Calculated properties

Compound; Space group; Theory; ΔE_mix vs. Pm-3m IrAl and Pm-3m RhAl [meV per atom]
IrRhAl2; P4/mmm; r2SCAN; -3.093